Task: estimate the PBEsol result for defect chalcopyrite zinc gallium telluride.
Answer: formation energy -0.3 eV/atom

Q: What does PBEsol give for Hf₂FeCoAl₈ (space group I4/mmm)?
A: The formation energy is -0.3 eV/atom.

Task: estimate the HSE06 result for Cu₃Ir₄Sn₂ (space group P-3m1).
Answer: formation energy 0.0 eV/atom

Q: What does SevenNet-0 (machine-learned potential) give for CrRh₄ (space group I4/m)?
A: The formation energy is -0.1 eV/atom.

Task: estimate the vdW-DF3-opt1 result for MgHg2ZnTe4 (space group R3m) (remark: doubtful: it includes the strain energy of another functional's geometry).
Answer: formation energy -0.3 eV/atom

Q: What does HSE06 give for ZrHfCN (space group I-4m2)?
A: The formation energy is -1.5 eV/atom.

Q: What does r²SCAN+rVV10 give for SrNi₂Al₃ (space group P6/mmm)?
A: The formation energy is -0.4 eV/atom.

Task: estimate the r2SCAN result for VWS2Te2 (space group P3m1) (remark: doubtful: it includes the strain energy of another functional's geometry).
Answer: formation energy -0.6 eV/atom

Q: What does PBEsol give for CdHgZn₂Te₄ (space group Cm)?
A: The formation energy is -0.3 eV/atom.

Task: estimate the HSE06 result for Mg₂SbAs₃ (space group C2).
Answer: formation energy -0.4 eV/atom

Task: estimate the PBEsol result for CaMg₂Te₃ (space group Immm).
Answer: formation energy -1.1 eV/atom

Task: estimate the HSE06 result for VMoGe₄ (space group C2/m).
Answer: formation energy -0.2 eV/atom